Calculated properties

Formula	Case	Functional	Remark	Result
aqueous cleavage of the In-O bond of [In(OH)3-OSi(OH)3]⁻ (a cluster model of a silicate of In) by H2O2 (keeping its O-O bond)	plus 3 explicit H2O, etchant conc. 1 M, route beginning with attachment of the incoming group to the metal	ωB97M-V/SMD//B3LYP-D4	this method missed its lab check; includes the metal's uptake of water; the metal may hold too few waters; forms with a further bridge, which can be much lower, were left out	electronic energy of the reactant complex relative to the isolated reactants -89.2 kJ mol⁻¹; electronic energy of TS1 (In–O bond formation) relative to the isolated reactants -65.6 kJ mol⁻¹; ΔE_elec of Int1 (incoming non-aqua ligand coordinated to the metal, bond not yet cleaved) relative to infinitely separated reactants -75.5 kJ mol⁻¹; electronic energy of the transition state involving 2 hydrogen transfers (TS2) referenced to the infinitely separated reactants -32.4 kJ mol⁻¹; electronic energy of the second intermediate (bond intact, new non-water ligand on the metal) relative to separated reactants -51.2 kJ mol⁻¹; ΔE_el of the In–O bond-breaking transition state TS3 vs. separated reactants -48.1 kJ mol⁻¹
the aqueous cleavage of the Ti-N bond of Ti(OH)3-NHTi(OH)3 (a cluster model of the oxidised surface of a nitride of Ti) by water (helped by NH3)	3 further explicit waters, etchant at 1 mol/L, hydrolysis	ωB97M-V/SMD//B3LYP-D4	this method missed its lab check; includes the metal's uptake of water; the metal may hold too few waters; forms with a further bridge, which can be much lower, were left out	electronic energy of the reactant complex relative to the isolated reactants -121.3 kJ mol⁻¹; relative electronic energy of the Ti–N cleavage transition state (separated reactants as zero) -81.5 kJ mol⁻¹; electronic energy change from the isolated reactants to the product complex -171.1 kJ mol⁻¹
HF-assisted hydrolysis of the Si–N bond in the silicon nitride cluster model Si(OH)3-NHSiH3 in aqueous solution	plus 3 explicit H2O, etchant conc. 1 M, proceeding associatively	ωB97M-V/SMD//B3LYP-D4	this method missed its lab check	electronic energy of the reactant complex relative to the isolated reactants -43.0 kJ mol⁻¹; electronic energy of TS1 (Si–O bond formation) relative to the isolated reactants -26.9 kJ mol⁻¹; electronic energy of the intermediate (IM, adduct) relative to the separated-reactant asymptote -50.2 kJ mol⁻¹; ΔE(TS2, Si–N cleavage + H transfer) vs. separated reactants -35.1 kJ mol⁻¹; electronic energy change from the isolated reactants to the product complex -97.9 kJ mol⁻¹
the aqueous cleavage of the Si-O bond of Si(OH)2-O in the ring Si(OH)2O(Si(OH)2O) (a cluster model of strained SiO2) by F⁻	3 further explicit waters, etchant at 1 mol/L, associative path	ωB97M-V/SMD//B3LYP-D4	this method missed its lab check	electronic energy of the reactant complex relative to the isolated reactants -74.2 kJ mol⁻¹; electronic energy of TS1 (Si–F bond formation) relative to the isolated reactants -59.9 kJ mol⁻¹; electronic energy of the intermediate (IM, adduct) relative to the separated-reactant asymptote -127.7 kJ mol⁻¹; electronic energy of the second transition state (Si–O bond breaking) with respect to the isolated reactants -120.4 kJ mol⁻¹; electronic energy change from the isolated reactants to the product complex -152.8 kJ mol⁻¹
aqueous Ge–Si oxidation reaction between H2O2 and the GeHF2–SiH3 molecular cluster model of SiGe	multistep oxidation in 1 M etchant with 3 extra explicit solvent waters	ωB97M-V/SMD//B3LYP-D4	this method missed its lab check	electronic energy of the reactant complex relative to the isolated reactants -35.5 kJ mol⁻¹; electronic energy of TS1 (Si–O bond formation and H transfer) relative to the separated reactants -2.6 kJ mol⁻¹; electronic energy of the first intermediate relative to the separated reactants (with the bond whole) -4.1 kJ/mol; ΔE(TS2, Ge–Si cleavage + H transfer) vs. separated reactants -3.8 kJ mol⁻¹; electronic energy of the second intermediate relative to the separated reactants (with the bond broken and nothing in its place) -33.0 kJ/mol; electronic energy of the third transition state relative to the separated reactants (Ge-O forms, O-O breaks and H transfer) 26.8 kJ/mol
F⁻-assisted aqueous reaction Si(OH)3-N(SiH3)2 + H2O (Si–N cleavage, silicon nitride cluster model)	3 additional explicit water molecules, 1 M etchant, direct pathway without adduct formation	ωB97M-V/SMD//B3LYP-D4	this method missed its lab check	electronic energy of the reactant complex relative to the isolated reactants -65.2 kJ mol⁻¹; electronic energy of the transition state relative to the separated reactants (Si-O forms, Si-N breaks and H transfer) 27.5 kJ/mol; electronic energy change from the isolated reactants to the product complex -82.3 kJ mol⁻¹
breaking of the Ga-As bond in a cluster model of GaAs, Ga(OH)2(H2O)-AsH2, on reaction with OH⁻ in the aqueous phase	reactants plus 2 explicit H2O, etchant conc. 1 M, hydrolysis route	ωB97M-V/SMD//B3LYP-D4	this method missed its lab check; includes the metal's uptake of water; the metal may hold too few waters	electronic energy of the reactant complex relative to the isolated reactants -127.1 kJ mol⁻¹; electronic energy of the first transition state relative to the separated reactants (Ga-O forms and Ga-As breaks) -37.9 kJ/mol; electronic energy of the intermediate relative to the separated reactants (with the bond broken and no new group other than water on the metal) -47.9 kJ/mol; electronic energy change from the isolated reactants to transition state 2 (hydrogen transfer) -34.7 kJ mol⁻¹; electronic energy change from the isolated reactants to the product complex -112.1 kJ mol⁻¹
reaction of the F⁻ anion with Sn(OH)3–OSn(OH)3 (model compound for SnO2) that cleaves the Sn–O linkage in water	plus 2 explicit H2O, etchant conc. 1 M, route beginning with attachment of the incoming group to the metal	ωB97M-V/SMD//B3LYP-D4	this method missed its lab check; includes the metal's uptake of water; the metal may hold too few waters; forms with a further bridge, which can be much lower, were left out	electronic energy of the reactant complex relative to the isolated reactants -135.8 kJ mol⁻¹; electronic energy of TS1 (Sn–F bond formation and H transfer) relative to the separated reactants -122.3 kJ mol⁻¹; electronic energy ΔE of the intact-bond intermediate with a new non-aqua ligand on the metal, measured from the isolated reactants -189.2 kJ mol⁻¹; electronic energy of the second transition state (Sn–O bond breaking) with respect to the isolated reactants -143.7 kJ mol⁻¹; electronic energy change from the isolated reactants to the product complex -153.9 kJ mol⁻¹